DFT results

r2SCAN meta-GGA predicts that In3AlNSb3 [Amm2] has a cell volume per atom of 28 Å^3/atom.
r2SCAN meta-GGA gives SnGe5S2Te4 [Cm, #8] ([100] axis strained uniaxially by -1%) a cell volume per atom of 27 Å^3/atom.